First-principles data

Q: What does r²SCAN give for PtCuSb₄ (platinum copper antimonide) in P2₁/c?
A: The electric field gradient Vzz at Cu is -1.15 ×10²¹ V/m², the EFG asymmetry parameter η at the Cu site is 0.23, the magnitude of CQ(Cu) is 6.13 MHz and the position of the highest-frequency peak in the copper NQR spectrum is 3.09 MHz.

Task: estimate the r2SCAN+rVV10 result for Y₅GaSe₅ (yttrium gallium selenide) in C2/m (remark: metallic, and in good metals electrons carry most of the heat).
Answer: bulk-to-shear modulus ratio 1.52, longitudinal sound velocity 4.72 km/s, shear sound velocity 2.79 km/s, average acoustic velocity 3.09 km/s, characteristic Debye temperature Θ 310 K and glass limit of κ_lat 0.65 W m⁻¹ K⁻¹

Task: estimate the r2SCAN+U result for Ce₃CmV₄O₁₆ in C222.
Answer: Cm 5f electron count per atom (filled states) 7.1, mean energy of filled Cm 5f states referenced to the top of the valence band -2.81 eV, V 3d PDOS per atom integrated over occupied states 2.9, centroid of the occupied V 3d PDOS (E_VBM = 0) -5.82 eV, O 2p PDOS per atom integrated over occupied states 4.7 and centroid of the occupied O 2p PDOS (E_VBM = 0) -4.81 eV

Task: estimate the r²SCAN result for AgRhO₃ (silver rhodium oxide) in R-3.
Answer: magnitude of CQ(O) 4.23 MHz and position of the highest-frequency peak in the oxygen NQR spectrum 1.26 MHz

Task: estimate the r²SCAN result for SnCO₃ in Pnma.
Answer: ΔE(VB1–VB2) 0.00 eV

Task: estimate the r²SCAN result for Ba(BrO₃)₂ in C2/c.
Answer: ΔE(VB1–VB2) 0.01 eV

Task: estimate the r2SCAN shifted to the HSE06 gap result for Na3LiRuO5 in P-1.
Answer: principal refractive index at 589 nm (axis inclined 34° to c) 1.16, refractive index n at 55° from [100] (λ = 589 nm) 1.75 and RI at 589 nm (vibration direction 36° from b) 2.23

Task: estimate the r²SCAN result for Ag5SbS4 in Cmc21.
Answer: average Bader charge of Ag 0.39 e, average Bader charge of Sb 1.18 e and average Bader charge of S -0.78 e

Q: What does r²SCAN give for Mg3Au5 in Cmmm?
A: The B0 is 106 GPa.

Task: estimate the r2SCAN+rVV10 result for tetradymite (Bi₂Te₂S) in R-3m.
Answer: G-modulus 18.4 GPa, E-modulus 46.0 GPa, negative ratio of transverse to axial strain 0.25, theoretical density 7.33 g/cc, bulk modulus B 27.3 GPa and elastic anisotropy index Aᵁ 1.8
Experiment gives Bi2Te2S (R-3m) a density of 7.3 g/cm³ (tetradymite, natural mineral).

Task: estimate the r²SCAN result for LaZnGe in P-6m2.
Answer: average Bader charge of La 1.49 e, average Bader charge of Zn -0.37 e and average Bader charge of Ge -1.13 e

Task: estimate the r2SCAN+rVV10 result for Zn2SiTe4 in I-42m.
Answer: G-modulus 20.5 GPa, E-modulus 51.6 GPa, negative ratio of transverse to axial strain 0.26, theoretical density 5.33 g/cc, bulk modulus B 35.7 GPa and elastic anisotropy index Aᵁ 1.3